1. the gas-phase dissociative electron attachment e⁻ + Ga(allyl)Me2 → GaMe2 + allyl⁻: B2GP-PLYP-D3(BJ)//ωB97X-D3(BJ) (remark: not checked against measurements) thermodynamic threshold (T = 0 K) 2.12 eV
2. perovskite SrTiO3, (111) film clamped to the lattice of SrRuO3, space group Cc, pseudocubic axes a ≤ b ≤ c, single domain at 0 K and fixed strain: r2SCAN+rVV10 with its own Born charges and ε∞ (remark: this method missed its lab check; functionals disagree over twofold along one direction; functionals disagree on whether it's polar; the cell is polar, so this may be a frozen ferroelectric's response; omits the quantum motion that keeps real SrTiO3 non-polar) a-axis static dielectric constant 465, b-axis static dielectric constant 488, static permittivity parallel to the c axis 488
3. clean (2×2)-reconstructed GaN(0001) with gallium adatoms, reaction HCl(g) → Cl* + H* (dissociative adsorption; Cl goes to the Ga adatom and H to the Ga rest atom) at an adatom and the nearest rest atom (bare Ga and bare Ga), periodic surface cell, 1.05 nm²: HSE06-D3(BJ)//r2SCAN+rVV10 (remark: not checked against measurements) precursor-state adsorption energy before reaction (negative = bound) -0.27 eV, energy of reaction, from isolated reactants to product -2.09 eV
4. B-doped wurtzite AlN with B on 16.7% of cation sites, (0001)-oriented film at 0% biaxial strain, single Al₄₀B₈N₄₈ special quasirandom structure: r2SCAN+rVV10 unit-cell volume per cation site 19.10 Å³, lattice constant ratio (c/a) 1.604, mean wurtzite u value 0.3813, average biaxial film stress σf (compressive negative) -0.1 GPa
5. amorphous InGaZnO₄ bearing 6.9 OH groups per square nanometer, N atom (bonded to 2 C and Zr, and to Ga of the surface) of intact adsorbed Zr(NMe2)4, at a coverage of 0.86/nm²: PBEsol ΔSCF on r2SCAN+rVV10 geometries (remark: its lab check passed, but had no case like this; one small patch, and a learned potential made the glass; the surface is metastable, as it has a lower form; at best metastable, as a reacted form is lower) N 1s binding energy (referenced to the vacuum level of the adsorbate-free surface, calibrated to one measured line) 403.50 eV
6. β-Si3N4 (space group P63/m), O on N's site next to a vacancy of N, charge +1, spin 1/2, on the N site with 3 Si at a mean 1.73 Å and the N site with 3 Si at a mean 1.74 Å, about Cs symmetry, nucleus: N with 3 Si at 1.71 to 1.75 Å, 3.6 Å from the atom with the most spin, mean of 2 alike: DD-PBE0 on HSE06 geometries (remark: this charge is never the stable one) isotropic hyperfine parameter A_iso of ¹⁴N 7.68 MHz, dipolar hyperfine coupling T of ¹⁴N (A∥ = A_iso + 2T) 1.22 MHz, quadrupolar coupling constant CQ for nitrogen-14 -2.32 MHz, local spin population from Voronoi analysis 0.022 electrons
7. monoclinic HfO2 (space group P21/c), Sn on Hf's site next to a vacancy of O, charge +1, spin 1/2, on the O site with 3 Hf at a mean 2.08 Å, about C1 symmetry: HSE06 (remark: this charge is never the stable one) total hafnium spin population 0.10 electrons, total oxygen spin population 0.49 electrons, total tin spin population 0.41 electrons
8. a shorted capacitor of polar (Pca21) Hf0.5Zr0.5O2 (001) between O-ended RuO2(100) electrodes, 8 cation planes thick, ordered alloy, rutile RuO2 strained to fit the film, abrupt single-domain model, polarization counted from cubic fluorite: PBEsol on r2SCAN+rVV10 geometries (remark: the same calculation in HSE06 missed its lab check; sensitive to spin; the film became distorted at an interface) φBn at the interface where P points from the electrode into the film 3.22 eV, electron barrier Φe at the interface with positive bound polarization charge 1.77 eV, hole Schottky barrier height with polarization pointing away from the interface 0.79 eV, Φp (P pointing toward the interface) 2.25 eV
9. bare Mo(110), inhibitor layer of butanal (bound by butanal → C4H7O* + ½ H2), 1.54 nm² cell, 0.7 molecules per nm²: r2SCAN+rVV10 ⟨d(C–Mo)⟩ for bonds to the surface 2.44 Å, ⟨d(O–Mo)⟩ for bonds to the surface 2.16 Å, mean qB of the largest adsorbed fragment of each molecule -1.06 e, supercell dipole moment change from the uninhibited surface, positive when the positive end points to the vacuum 0.37 e Å
10. the reaction Al(C2H5)2Cl* → Al(C2H5)Cl* + C2H5* on Al/Ni-terminated NiAl(110): rev-vdW-DF2 (remark: this method missed its lab check) energy barrier for the surface reaction from the adsorbed initial state 0.25 eV, energy of the activated complex relative to the reactant in the gas phase -1.09 eV
11. amorphous In-Ga-Zn-O (In:Ga:Zn = 4:2:3), O atom (bonded to 2 In and 1 Zn at 1.95 to 2.06 Å), quenched structure 3, no defects: r2SCAN with semicore states (remark: such values missed their lab check; a learned potential made the glass) nuclear quadrupole coupling constant C_Q of ¹⁷O 5.23 MHz
12. the first transition state in the aqueous cleavage of the Ge-Si bond of Ge(OH)2F-SiH3 (a cluster model of SiGe) by HF, 3 further explicit waters, etchant at 1 mol/L, associative path; at this point: Ge-F forms and 2 H transfers: B3LYP-D4/C-PCM length of the Ge–Si bond to the leaving group 2.388 Å, absolute value of the imaginary frequency 141 cm^-1, length of the partially formed Ge-F bond 2.430 Å, angle of the bond being formed to the leaving-group bond 77 °